DFT results

With PBEsol ΔSCF on r2SCAN+rVV10 geometries, we obtain for a Hf atom (bonded to 4 O, and to 2 O of the surface) of intact adsorbed Hf(OtBu)4 on hydroxylated monoclinic HfO2(-111), with 2.3 terminal OH and 2.3 bridging OH per nm² (coverage 0.57 per nm²) (remark: its lab check passed, but had no case like this; less sure for a transition metal in a compound) a core-level Hf 4f7/2 binding-energy shift (relative to the substrate's own line) of 0.02 eV.